First-principles data

Formula & Space group & Theory & Remark & Frequency of the most intense infrared-active mode [cm⁻¹] \\
\hline
Sr$_2$LuBiO$_6$ & P2$_1$/c, No. 14 & r²SCAN+rVV10 & with a line 87% as strong at 321 cm⁻¹ & 261 \\
CaMn$_2$O$_4$ & Pbcm, No. 57 & r²SCAN+U & with a line 98% as strong at 458 cm⁻¹ & 551 \\